LiAgIn2Te4 (space group I-42m) by HSEsol -> formation energy -0.55 eV per atom
tetragonal CsAg4BaTe4 (space group P4/mmm, No. 123) by r2SCAN+rVV10 -> formation energy -0.69 eV per atom
triclinic Cs2Sn3Se7 (space group P1, No. 1) by r2SCAN+rVV10 -> formation energy -0.74 eV per atom
ZrOsSb (space group F-43m) by r2SCAN meta-GGA -> formation energy -0.47 eV per atom
tetragonal CdZn2BeTe4 (space group I-42m, No. 121) by r2SCANh -> formation energy -0.58 eV per atom
cubic bismuth arsenide (BiAs) (space group Fm-3m, No. 225) by DFT (PBE) -> formation energy 0.02 eV per atom
cubic Ti6PtZnN2 (space group Fm-3m, No. 225) by r2SCAN meta-GGA -> formation energy -1.15 eV per atom
TlVHBr2 (space group Amm2) by r2SCAN+U+rVV10 -> formation energy -0.66 eV per atom
tetragonal Rb2AgPdBr6 (space group I4/mmm, No. 139) by HSEsol -> formation energy -1.02 eV per atom
hexagonal LaIr5 (space group P6/mmm, No. 191) by r2SCAN meta-GGA -> formation energy -0.31 eV per atom
orthorhombic Cs2K3AgAs2 (space group C2221, No. 20) by r2SCAN+rVV10 -> formation energy -0.47 eV per atom
tetragonal beryllium chromate (BeCrO4) (space group I-4, No. 82) by r2SCAN meta-GGA -> formation energy -2.11 eV per atom
orthorhombic Mn2C (space group Pnnm, No. 58) by r2SCAN meta-GGA -> formation energy -0.08 eV per atom
monoclinic MnFeCo3 (space group P2/m, No. 10) by r2SCAN meta-GGA -> formation energy -0.19 eV per atom
orthorhombic BaCaPb (space group Pnma, No. 62) by r2SCAN meta-GGA -> formation energy -0.79 eV per atom
rhombohedral LiBe2FeO4 (space group R-3m, No. 166) by r2SCAN+U -> formation energy -2.38 eV per atom